Ru(0001) with 1 ML of H in fcc sites, surface Ru atom (bonded to 3 H and 9 Ru, and to B of the adsorbate; 0.1 Å above the adsorbate-free surface's top heavy atom; one of 3 alike) beside intact adsorbed BH3, surface concentration Γ = 0.99 nm⁻²; r2SCAN on r2SCAN+rVV10 geometries (remark: a bond of the surface opens); initial-state Bader charge of Ru (no core hole): 0.18 e; Bader charge on core-ionised Ru, counting the hole's positive charge: -0.13 e